Formula, Space group, System, Theory, Remark, Surface energy σ [J m⁻²], measured
B-niobium pentoxide, No. 15, (111) facet, DFT (r2SCAN), -, 0.78, -
Nb₁₀ZnAl₄, No. 10, (101̄) facet, DFT (r2SCAN), -, 2.39, -
LiAg₂SbS₄, No. 82, (101) facet, r2SCAN+rVV10, -, 0.43, -
LiBa₃Cu₂Se₃F₃, No. 59, (012) facet, DFT (r2SCAN), -, 0.45, -
spinel Li₂MgMn₃O₈, -, (210) facet, DFT (r2SCAN), -, 1.63, -
Ca3Sn2O7, Amm2, (031) surface, DFT (r2SCAN), may be polar, 1.31, -
CuGa₂O₂(AsO₄), No. 15, (111̄) facet, DFT (r2SCAN), -, 0.66, -
protactinium oxytribromide (PaOBr₃), No. 12, (601̄) facet, r2SCAN+rVV10, -, 0.11, -
8H-silicon carbide, -, (112̄0) facet, r2SCAN+rVV10, -, 3.35, SiC (phase not stated): mean surface energy = 2.8 J/m² (ceramic)
r-BN, R3m, (11-20) surface, r2SCAN+D4, -, 4.04, -
Pb₂Pa₂O₇, No. 227, (111) facet, r2SCAN+rVV10, -, 0.87, -
Pt₉Al, No. 2, (021̄) facet, DFT (r2SCAN), -, 1.67, -